* TiMnGaC (P-6m2, hexagonal), V_Mn[0], 32-atom supercell, referenced to the pure elements: r2SCAN ΔEf 2.50 eV
* Ga4Se3S (P-6m2, hexagonal), V_Se[0] (site 3 of 3), 48-atom supercell, referenced to the pure elements: SevenNet-0+D3(BJ) (machine-learned potential) ΔEf 2.23 eV
* Si4Ge3Sn (Pmm2, orthorhombic), V_Ge[0] (site 1 of 2), 32-atom supercell, referenced to the pure elements: PBEsol ΔEf 1.87 eV
* Ti2MoRh9 (P4/mmm, tetragonal), V_Ti[0], 48-atom supercell, referenced to the pure elements: r2SCAN+SOC (remark: doubtful: it includes the strain energy of another functional's geometry) ΔEf 4.83 eV
* K2Cu3Se4O12 (P-1, triclinic), V_Cu[0] (site 1 of 2), 42-atom supercell, referenced to the pure elements: PBEsol ΔEf 1.71 eV
* Zr4ZnN3 (P6_3/mmc, hexagonal), Zn_i[0], 48-atom supercell, referenced to the pure elements: PET-OMAD-S (machine-learned potential) ΔEf -0.82 eV
* AgGa4Al3 (P-1, triclinic), V_Ga[0] (12-fold site), 32-atom supercell, referenced to the pure elements: MS1 (remark: doubtful: it includes the strain energy of another functional's geometry) ΔEf 0.28 eV
* MgZn2S3 (Cmc2_1, orthorhombic), V_Zn[0], 48-atom supercell, referenced to the pure elements: HSE06 (remark: doubtful: it includes the strain energy of another functional's geometry) ΔEf 5.57 eV
* In5Ga2P3As4 (Cm), neutral As vacancy (site 2 of 4), 42-atom cell, from the pure elements: PBEsol (remark: doubtful) ΔEf 2.04 eV
* ZrWO4 (I4_1/amd, tetragonal), Zr_W[0], 24-atom supercell, referenced to the pure elements: r2SCAN ΔEf -6.37 eV
* Sn3Si4C3 (P1, triclinic), V_C[0] (site 3 of 3), 30-atom supercell, referenced to the pure elements: HSE06 (remark: doubtful: it includes the strain energy of another functional's geometry) ΔEf -2.30 eV
* SrNi2Ge (P6_3/mmc, hexagonal), V_Sr[0], 32-atom supercell, referenced to the pure elements: PBEsol ΔEf 2.89 eV